First-principles data

clean Cu(111), HfCl4 adsorbed on a full inhibitor layer of p-toluidine (bound by toluidine → C7H8N* + ½ H2; 4.0 per nm²), less one molecule per cell,, 1.48 nm² periodic slab model | transition-state theory on r2SCAN+rVV10 (remark: not checked against measurements; it binds more strongly between the inhibitors; with estimated vibrations) | k$_{B}$ T² d ln k$_{des}$/dT for molecular desorption at 250 °C 0.44 eV | log10 of the pre-exponential factor for molecular desorption in s⁻¹ at 250 °C 16.5 | log10 of the first-order rate constant for molecular desorption in s⁻¹ at 150 °C 11.2 | log10 of the first-order rate constant for molecular desorption in s⁻¹ at 250 °C 12.3 | log10 of the first-order rate constant for molecular desorption in s⁻¹ at 350 °C 12.9